First-principles data

1. alpha-cristobalite SiO2 (101) surface carrying 4.9 × 10¹⁴ single silanols/cm², band of the O-H stretch of weakly hydrogen-bonded OH bonded to Si (4 modes per cell) at the reacting site after the step O-H* + MoOCl4 → O-MoOCl3* + HCl, 1.6 nm² cell: GGA-PBEsol (remark: the product may have lower forms) mean bond distance of the stretching bonds 0.977 Å